Computed values

r²SCAN run on C-for-Si substitution at the (101) twin boundary of MnP-structure NiSi, 0.99 at/nm² of solute (remark: a lower structure may exist) finished: shortest C-Ni distance = 1.99 Å, shortest C-Si distance = 2.02 Å, Bader charge of the C solute = -1.53 e, expansion normal to the boundary, relative to the clean one = 0.00 Å